Simulation summary

## Al2AgCo (P4/mmm), ε_biaxial = -3%, strain plane (001) in the ordered-cell basis
SCAN results
density of states within about 0.4 eV of the Fermi energy: 0.290 states/eV per atom
spin polarization ratio near the Fermi energy: 27.78 %
largest atomic spin magnetic moment: 0.571 Bohr magnetons

## ReTiSi (P31m), vanadium-on-rhenium substitution, substituted fraction x = 1/9
DFT (PBEsol) results
density of states within about 0.4 eV of the Fermi energy: 0.423 states/eV per atom

## Ru2Rh3CoAl6 (Pmmm)
DFT (PBE) results
density of states within about 0.4 eV of the Fermi energy: 0.332 states/eV per atom

## Ga3AsSb2 (P3m1), neutral O interstitial, under +3% of biaxial strain in the (0001) plane ({111} on the underlying cubic axes), 24-atom cell
DFT (PBE) results
remark: doubtful
density of states within about 0.4 eV of the Fermi energy: 0.037 states/eV per atom

## Pb2Si2GeC3 (Fmm2)
vdW-DF-cx results
density of states within about 0.4 eV of the Fermi energy: 0.287 states/eV per atom

## SrPd5 (P6/mmm)
r2SCAN+rVV10 results
density of states within about 0.4 eV of the Fermi energy: 0.789 states/eV per atom

## AlTi2Hf2N3 (P63/mmc), arsenic-on-nitrogen substitution (next to 6 Hf), 16.7% As-doped
LDA (VWN) results
density of states within about 0.4 eV of the Fermi energy: 0.364 states/eV per atom

## MoTiS2Te2 (P-6m2)
DFT (PBE) results
remark: doubtful
density of states within about 0.4 eV of the Fermi energy: 0.589 states/eV per atom